{"compound": "C1 Fe1 Ru1 S1", "system": "two-dimensional crystal", "method": "PBEsol", "mean NN distance [Å]": 2.050, "thickness excluding van der Waals radii [Å]": 4.882, "length of lattice vector a [Å]": 2.776, "lattice constant b [Å]": 5.210, "mean bond length between the S site and its 6 nearest neighbours [Å]": 2.484}
{"compound": "Mg5 O8 Zn3", "space_group": "R3m, #160", "system": "(0001) biaxial strain, ε_∥ = -2.25%, ε_⊥ = 0", "method": "PBEsol", "mean NN distance [Å]": 2.078, "smallest first-neighbour distance of magnesium [Å]": 2.064, "largest Mg–ligand distance in the first coordination shell [Å]": 2.080}
{"compound": "As2 In3 Sb1", "space_group": "I4̄m2, #119", "method": "PBEsol", "mean NN distance [Å]": 2.681, "length of lattice vector a [Å]": 4.418, "unit-cell edge length c [Å]": 18.64, "mean bond length between the In site and its 4 nearest neighbours [Å]": 2.702}
{"compound": "trigonal BaSi2", "space_group": "P-3m1", "system": "+4.5% shear strain between [11-20] and [0001]", "method": "PBE", "mean NN distance [Å]": 2.702, "smallest first-neighbour distance of barium [Å]": 3.243, "largest Ba–ligand distance in the first coordination shell [Å]": 3.380}
{"compound": "Ga1 In1 S2", "space_group": "P6₃mc, #186", "system": "in the InGaSe₂ lattice", "method": "PBE+D3(BJ)", "mean NN distance [Å]": 2.493, "mean bond length between the S site and its 3 nearest neighbours [Å]": 2.493}
{"compound": "As1 B2 N1", "space_group": "R3m, #160", "system": "in the B₂NP lattice", "method": "PBEsol", "mean NN distance [Å]": 1.661, "mean bond length between the As site and its 4 nearest neighbours [Å]": 1.909}
{"compound": "Ba1 O6 Sr1 Ti1 Zr1", "space_group": "F4̄3m, #216", "system": "in the BaSrHfZrO₆ lattice", "method": "PBEsol", "mean NN distance [Å]": 2.209, "mean bond length between the Ti site and its 6 nearest neighbours [Å]": 2.014}
{"compound": "Ge1 Se1 Sn1 Te1", "space_group": "P4mm, #99", "system": "+3% uniaxial deformation along [100], cell otherwise fixed", "method": "PBEsol", "mean NN distance [Å]": 2.755, "smallest first-neighbour distance of tellurium [Å]": 2.936, "largest Te–ligand distance in the first coordination shell [Å]": 3.117}
{"compound": "B2 Co1 Mn1", "space_group": "Pmn2₁, #31", "system": "+1.6% uniaxial deformation along [100], cell otherwise fixed", "method": "PBE", "mean NN distance [Å]": 1.978, "smallest first-neighbour distance of manganese [Å]": 2.133, "largest Mn–ligand distance in the first coordination shell [Å]": 2.214}
{"compound": "Ga2 In2 S1 Se3", "system": "two-dimensional crystal, biaxial strain ε_∥ = +0.75%", "method": "PBEsol", "mean NN distance [Å]": 2.466, "thickness excluding van der Waals radii [Å]": 5.146, "smallest first-neighbour distance of indium [Å]": 2.560, "largest In–ligand distance in the first coordination shell [Å]": 2.653}
{"compound": "Cl1 Cu3 S3 Te1", "space_group": "R3m, #160", "system": "sheared by +4.5% between the [11̄00] and [112̄0] axes", "method": "PBEsol", "mean NN distance [Å]": 2.290, "smallest first-neighbour distance of chlorine [Å]": 2.421, "largest Cl–ligand distance in the first coordination shell [Å]": 2.435}
{"compound": "Ca1 Cl1 N1 Sr1", "space_group": "R3m, #160", "system": "(0001) biaxial strain, ε_∥ = +3.6%, ε_⊥ = 0", "method": "PBE", "mean NN distance [Å]": 2.709, "smallest first-neighbour distance of nitrogen [Å]": 2.560, "largest N–ligand distance in the first coordination shell [Å]": 2.641}
{"compound": "Ag1 Cu1 Ni4 Sn2", "space_group": "R3̄m, #166", "system": "(0001) biaxial strain, ε_∥ = +1.6%, ε_⊥ = 0", "method": "PBE", "mean NN distance [Å]": 2.581, "smallest first-neighbour distance of tin [Å]": 2.582, "largest Sn–ligand distance in the first coordination shell [Å]": 3.081}
{"compound": "Hf1 Se1 Te1", "space_group": "P6̄m2, #187", "system": "in the MoSeTe lattice", "method": "PBE+D3(BJ)", "mean NN distance [Å]": 2.741, "mean bond length between the Hf site and its 6 nearest neighbours [Å]": 2.741}
{"compound": "In1 N6 Sc5", "space_group": "P2/m, #10", "system": "(001) biaxial strain, ε_∥ = +2.4%, ε_⊥ = 0", "method": "PBEsol", "mean NN distance [Å]": 2.257, "smallest first-neighbour distance of nitrogen [Å]": 2.220, "largest N–ligand distance in the first coordination shell [Å]": 2.362}
{"compound": "Pt2 S4 Se1 Te3 Zr2", "system": "two-dimensional crystal", "method": "PBEsol", "mean NN distance [Å]": 2.508, "thickness excluding van der Waals radii [Å]": 3.840, "length of lattice vector a [Å]": 7.228, "lattice constant b [Å]": 12.18, "mean bond length between the Zr site and its 6 nearest neighbours [Å]": 2.727}
{"compound": "TiFeTe4", "space_group": "P2/m", "system": "-3% biaxial strain in the (100) plane, other dimensions held", "method": "rVV10", "mean NN distance [Å]": 2.657, "smallest first-neighbour distance of iron [Å]": 2.617, "largest Fe–ligand distance in the first coordination shell [Å]": 2.684}
{"compound": "Ge1 Si9 W5", "space_group": "Fmm2, #42", "system": "-2.4% uniaxial deformation along [010], cell otherwise fixed", "method": "PBE", "mean NN distance [Å]": 2.581, "smallest first-neighbour distance of tungsten [Å]": 2.565, "largest W–ligand distance in the first coordination shell [Å]": 2.670}
{"compound": "Ge1 O6 Si2", "space_group": "C2, #5", "system": "sheared by +3% between the [010] and [100] axes", "method": "PBEsol", "mean NN distance [Å]": 1.638, "smallest first-neighbour distance of oxygen [Å]": 1.621, "largest O–ligand distance in the first coordination shell [Å]": 1.745}
{"compound": "Hg3S2Te", "space_group": "C2", "system": "+3.6% biaxial strain in the (100) plane, other dimensions held", "method": "PBE+D3(BJ)", "mean NN distance [Å]": 2.452, "smallest first-neighbour distance of mercury [Å]": 2.375, "largest Hg–ligand distance in the first coordination shell [Å]": 2.438}
{"compound": "Ge1 Pt4 Si1", "space_group": "Pmmn, #59", "system": "in the Ni₄GeSi lattice", "method": "PBE", "mean NN distance [Å]": 2.357, "average Pt-site bond length (first coordination sphere) [Å]": 2.564}
{"compound": "gallium antimonide-I", "system": "+3% uniaxial deformation along [001], cell otherwise fixed", "method": "PBEsol", "mean NN distance [Å]": 2.673, "smallest first-neighbour distance of antimony [Å]": 2.673, "largest Sb–ligand distance in the first coordination shell [Å]": 2.673}
{"compound": "C1 N1 Nb1 W1", "space_group": "P4/mmm, #123", "system": "in the TiNbCN lattice", "method": "PBEsol", "mean NN distance [Å]": 2.163, "mean bond length between the W site and its 6 nearest neighbours [Å]": 2.171}
{"compound": "C1 Fe3 Sc1", "space_group": "Pm3̄m, #221", "system": "in the Fe₃AlC lattice", "method": "PBEsol", "mean NN distance [Å]": 2.010, "mean bond length between the Sc site and its 12 nearest neighbours [Å]": 2.625}